## PdSe(100) grown on SrY₂O₄(100)
r2SCAN+rVV10 results
work of separation: 1.30 J m⁻²
smallest cross-interface atomic separation: 2.11 Å
dipole-induced potential shift at the interface: 2.09 eV